Fe3YBa4O12 (P-1, No. 2) | r2SCAN | Curie-Weiss temperature θCW: -178 K
PuCoAcO6 (C2, No. 5) | r²SCAN+U | formation energy from the elements: -2.63 eV/atom
BiZrCl2 (P-1) | r²SCAN+rVV10 shifted to the HSE06 gap | refractive index n (λ = 589 nm): 2.89
PtCoY2 (Amm2, No. 38) | r2SCAN | zz component of the Co electric-field-gradient tensor in its principal axis system: -0.75 ×10²¹ V/m² | magnitude of e²qQ/h at the Co site: 7.61 MHz | highest-frequency Co NQR line: 1.59 MHz | zz component of the Pt electric-field-gradient tensor in its principal axis system: 22.6 ×10²¹ V/m² | asymmetry parameter η of the Pt EFG tensor: 0.68
ZnAgPO4 (P21/c, No. 14), 300 K | r2SCAN | median free path of the heat carriers: 8.2 nm | thermal-conductivity-weighted median phonon lifetime: 4.5 ps
AuFeY2 (P4/mmm, No. 123), gold-197 Mössbauer spectra | r2SCAN | Au quadrupole splitting: -1.95 mm/s | zz component of the Au electric-field-gradient tensor in its principal axis system: -18.4 ×10²¹ V/m² | asymmetry parameter η of the Au EFG tensor: 0.00
Na(110)/C(0001) (graphite type) | r²SCAN+rVV10 (remark: this method failed its lab check) | work of interfacial separation per unit area: 0.41 J m⁻² | work of adhesion (limited to the metal's work of cohesion): 0.41 J m⁻²
UCsS2 (P63/mmc, No. 194) | r²SCAN+rVV10 | magnetization: 0.29 T | spin polarization ratio at the Fermi level: 100 %
ZnMnLa4 (C2/m, No. 12) | r2SCAN | magnitude of e²qQ/h at the Zn site: 5.77 MHz | highest-frequency Zn NQR line: 1.69 MHz
CuInTi4Se8 (R3m) | r2SCAN | magnetic ordering temperature in the mean-field approximation: 601 K | Curie-Weiss temperature θCW: 437 K | total magnon bandwidth W_mag: 502 meV | largest spin-wave velocity: 4.4 km s⁻¹
AgInTeS (Cc) | GW (G0W0 from r²SCAN) | calculated Eg (direct): 1.32 eV | calculated E_gap with SO coupling: 1.27 eV | calculated SOC-corrected minimum direct gap: 1.27 eV
GaPt4Mn3 (I4/mmm, No. 139) | r2SCAN | zz component of the Pt electric-field-gradient tensor in its principal axis system: 13.0 ×10²¹ V/m² | asymmetry parameter η of the Pt EFG tensor: 0.85
Ir2Rh3Ni2 (P-1, No. 2) | r2SCAN | magnitude of e²qQ/h at the Ir site: 60.8 MHz | highest-frequency Ir NQR line: 30.6 MHz
MnCeRbO4 (Imma, No. 74) | r²SCAN+SOC | magnetocrystalline anisotropy constant: 0.051 MJ/m³ | MCA energy: 0.036 meV per magnetic atom
C18H15F4IrNO (P-1, No. 2) | r²SCAN+rVV10 | zz component of the Ir electric-field-gradient tensor in its principal axis system: 25.2 ×10²¹ V/m² | asymmetry parameter η of the Ir EFG tensor: 0.50
Sr4Te3S (P2/c, No. 13) | r²SCAN+rVV10 and r²SCAN | polaronic hole mass: 0.79 m0